{"compound": "(0001) face of bare cobalt", "system": "ordered monolayer of the sulfonic acid C6H6O3S (R-SO3H → RSO3* + ½ H2, R = phenyl), 3.81 molecules per square nanometre, with 2 in the computational cell", "method": "rev-vdW-DF2", "remark": "not checked against measurements; uncertain by about 0.2 μB", "adsorbate-induced shift in the spin moment of the FM slab [μB per molecule]": -0.1}